CuBe (space group Pm-3m, #221), (110)[001] shear loading, all other σij = 0 by PBEsol (remark: past the first instability in r2SCAN) → Cauchy shear stress at 14% shear strain 15.0 GPa, Cauchy shear stress at 17.5% shear strain 17.0 GPa, Cauchy shear stress at 21% shear strain 17.9 GPa, Cauchy shear stress at 24.5% shear strain 18.0 GPa, Cauchy shear stress at 28% shear strain 17.5 GPa
complex formation step Cu(C2H4NO2)2(H2O) + C2H4NO2⁻ ⇄ Cu(C2H4NO2)3⁻ + H2O in aqueous medium, ligand, in any protonation state: glycinate by ωB97M-V/SMD//B3LYP-D4 with no outer waters (remark: this method missed its lab check; the method's mean absolute error on like measurements is 9.3 log units) → log10 of the complex formation constant at 25 °C 1.9, standard Gibbs free energy change for the reaction at 25 °C -11.1 kJ/mol